Computed values

According to DFT (PBEsol), the neutral Nb_Ta defect (site 3 of 3) in trigonal Nb₂Ta₃TiC₃ (P3m1, trigonal) (36-atom cell) has a near-Fermi-level density of states (DOS, window half-width ≈ 0.4 eV) of 0.540 states/eV per atom.
According to HSE06 hybrid DFT, orthorhombic YGe₂NbO₆(010) (Amm2, orthorhombic) (6.2 Å film) has a surface energy γ of 0.5 J/m2.
According to r2SCAN meta-GGA, a neutral Zr vacancy (site 3 of 3) in Zr5S8 (C2/m) (26-atom cell) has a mean radial displacement of the defect's first coordination shell (positive outward) of 0.041 Å and a maximum host-atom displacement of 0.248 Å.
At the HSE06+D3(BJ) level, NbSiSe (P4/nmm) shows a near-Fermi-level density of states (DOS, window half-width ≈ 0.4 eV) of 0.337 states/eV per atom.
At the SCAN0 level, triclinic CaSrH₂B₅O₁₀Cl (P1, triclinic) shows a calculated largest gap near E_F of 8.220 eV and a calculated HOMO-LUMO energy gap ΔE_HL of 8.220 eV.
At the r2SCAN meta-GGA level, trigonal MoWNb₂C₄(112̄0) (P3m1, trigonal) (4.4 Å film) shows a surface energy γ of 3.1 J/m2.
According to DFT (PBEsol), orthorhombic Cd₅S₃SeTe(100) (Imm2, orthorhombic) (4.3 Å film) has a surface energy γ of 0.3 J/m2.
According to mBEEF, the neutral Se_Tl defect (8-fold site) in triclinic Tl₂SiSe₃ (P1̄, triclinic) (36-atom cell) has a calculated HOMO-LUMO energy gap ΔE_HL of 0.000 eV.
At the r2SCAN meta-GGA level, trigonal InBP₂(112̄0) (P3m1, trigonal) (9.0 Å film) shows a surface energy γ of -0.1 J/m2.
At the r2SCAN meta-GGA level, SrAu2Zn2 (Cmme) shows a near-Fermi-level density of states (DOS, window half-width ≈ 0.4 eV) of 0.403 states/eV per atom.
At the HSE06 hybrid DFT level, monoclinic Bi₂In₂Au₃ (C2/m, monoclinic) shows a calculated VBM–CBM gap of 0.0 eV.
According to MS-B86bl, the Cr_Li defect in antifluorite Li₂O (1 in 32) has a M_tot per cell of 5 μ_B and a maximum site-projected spin moment of 4.097 μ_B.
At the DFT (PBEsol) level, orthorhombic In₂PdPt₂Zr₃Mg(010) (Amm2, orthorhombic) (6.5 Å film) shows a near-Fermi-level density of states (DOS, window half-width ≈ 0.2 eV) of 1.116 states/eV per atom.
At the SevenNet-l3i5 (machine-learned potential) level, P substituting for Te in Cu2CdGeSe3Te (Cm) (1 in 4) shows an energy of substitution of 0.5 eV.
At the HSE06 hybrid DFT level, orthorhombic ZnBeTe₂ (Pna2₁, orthorhombic) shows a calculated minimum direct band gap of 2.743 eV and a harmonic average of the effective mass of holes over crystal directions of 0.332 m0.
At the DFT (PBEsol) level, BaPbTi2O6 (Pmm2) shows an electron effective mass m* of 0.75 m0.